Ta5W4 [I4/mmm, no. 139], (211) surface plane; r2SCAN+rVV10; E_surf: 3.67 J/m²
Sm2Si2O7 [P21/c], (001) surface; DFT-r2SCAN; E_surf: 0.93 J/m²
ZnTi6N4 [Cmcm, no. 63], (130) surface plane; DFT-r2SCAN; E_surf: 1.75 J/m²
Sc3PtCu2 [P-3m1, no. 164], (10-13) surface plane; DFT-r2SCAN; E_surf: 1.47 J/m²
Mg4CuIn [I422, no. 97], (332) surface plane; DFT-r2SCAN; E_surf: 0.73 J/m²
sodium orthovanadate (Na3VO4) [Pmn21, no. 31], (010) surface plane; DFT-r2SCAN; E_surf: 0.42 J/m²
Sc3Pt2In3 [P-62m, no. 189], (20-21) surface plane; DFT-r2SCAN; E_surf: 1.27 J/m²
Mg3IrO6 [R-3, no. 148], (11-20) surface plane; DFT-r2SCAN; E_surf: 1.24 J/m²
Ta2Au [Fmmm, no. 69], (113) surface plane; DFT-r2SCAN; E_surf: 2.19 J/m²
Cu6Zn2Ge [Cmcm, no. 63], (001) surface plane; DFT-r2SCAN; E_surf: 1.02 J/m²
Sc7P3 [P63mc, no. 186], (11-22) surface plane; DFT-r2SCAN; E_surf: 1.40 J/m²
Sc4CoZn3 [P4/mmm, no. 123], (001) surface plane; DFT-r2SCAN; E_surf: 1.47 J/m²
FeCoP [Pnma, no. 62], (112) surface plane; DFT-r2SCAN; E_surf: 1.68 J/m²
Ca4Al2Si2O11 [C2, no. 5], (31-1) surface plane; DFT-r2SCAN; E_surf: 1.27 J/m²
hexagonal InGaO3 [P63/mmc, no. 194], (10-12) surface plane; r2SCAN+rVV10; E_surf: 1.65 J/m²
CaTi2SnO6 [Amm2, no. 38], (031) surface plane; r2SCAN+rVV10; E_surf: 1.24 J/m²
CaNdMgTaO6 [Pc, no. 7], (10-1) surface plane; DFT-r2SCAN; E_surf: 1.53 J/m²
barium dititanate (BaTi2O5) [Pnma, no. 62], (111) surface plane; DFT-r2SCAN; E_surf: 0.85 J/m²
Sr2ZnSbP [Cmc21, no. 36], (010) surface plane; r2SCAN+rVV10; E_surf: 0.76 J/m²
KSrNb2O6 [P4/mmm, no. 123], (201) surface plane; DFT-r2SCAN; E_surf: 1.21 J/m²
K2NiF4-type Ba2ZrO4, (001) surface plane; DFT-r2SCAN; E_surf: 0.60 J/m²
AlTi2O5 [C2/m, no. 12], (201) surface plane; DFT-r2SCAN; E_surf: 1.00 J/m²
Sn2As2Te5 [Cm, no. 8], (001) surface plane; r2SCAN+rVV10; E_surf: 0.18 J/m²
yttrium(III) selenide (Y2Se3) [Fddd, no. 70], (102) surface plane; r2SCAN+rVV10; E_surf: 0.73 J/m²